Simulation summary

bare Cu(111), Cl atom (bonded to 3 Cu of the surface; one of 3 alike) of reacted SnCl4 (split into Cl2Sn (on Cu) and 2 × Cl (on Cu)), coverage 1.14 per nm² by r2SCAN+rVV10 (remark: other products may be lower) -> shortest Cl(adsorbate)–Cu(surface) bond length 2.37 angstrom, largest Cl(adsorbate)–Cu(surface) bond distance 2.41 angstrom, z − z(top heavy atom of the adsorbate-free surface) 1.9 angstrom